Task: estimate the evGW0@r2SCAN result for ordered In$_{0.2}$Al$_{0.6}$Ga$_{0.2}$Sb [#8] (remark: doubtful).
Answer: extinction coefficient κ (λ = 589 nm) 0.205